Q: What does r²SCAN give for MgZn2HgSe4 (space group Pmm2) (+1% biaxial strain in the (001) plane)?
A: The lowest optical phonon frequency at Γ (imaginary shown as negative) is 28.41 1/cm.

Task: estimate the SevenNet-0 (machine-learned potential) result for the lithium vanadium cobalt sulfide Li2VCoS4 (space group #12).
Answer: lowest optical phonon frequency at Γ (imaginary shown as negative) -90.39 1/cm